Simulation summary

## RbLiS (space group P4/nmm), chlorine incorporated on the sulfur sublattice (ClS), substituted fraction x = 1/8
PET-OMat-S (machine-learned potential) results
substitutional energy: -0.51 eV

## LiRh2Si2 (space group P4/mbm), Ge substituting for Si, 1 in 12
DFT-r2SCAN results
substitutional energy: 0.71 eV